At the DFT-PBEsol level, CsRbCdNiF6 [F-43m] (spins ferromagnetic) shows a volume of 15.5 Å³ per atom.

According to DFT-HSE06, monoclinic Rb3KCu2Sb2 [Pm, no. 6] has a theoretical band gap of 1.78 eV.

At the PBEsol+D3(BJ) level, cubic CaZn [Pm-3m, no. 221] shows a density of states within about 0.2 eV of the Fermi level of 0.632 states/eV per atom, a mean Fermi velocity of 6.278 10⁵ m/s, a shear modulus (Hill average) of 27.18 GPa, a Young's modulus (Hill average) of 67.29 GPa, an elastic constant C11 of 63.73 GPa and an elastic constant C12 of 32.28 GPa.

According to DFT-r2SCAN, monoclinic KNaZn3O4 [Cm, no. 8] has a mean electron mass of 0.29 electron masses.